| compound | symmetry | functional | electronic part of the relative permittivity at the r²SCAN level |
|---|---|---|---|
| Cd2GeSiP4 | I-4 | DFT (r2SCAN) | 10.20 |
| Tl2CuVSe4 | Fddd | DFT (r2SCAN) | 8.76 |
| BTe | P63/mmc | DFT (r2SCAN) | 8.19 |
| YCuTe2 | P-3m1 | DFT (r2SCAN) | 9.48 |
| K3GeTe3 | C2/c | DFT (r2SCAN) | 5.22 |
| Cs2Cd3S4 | Pnma | DFT (r2SCAN) | 4.45 |
| NaBa8Al12SbO24 | Pm-3m | DFT (r2SCAN) | 4.31 |
| ZnSc2Se4 | Fd-3m | DFT (r2SCAN) | 8.05 |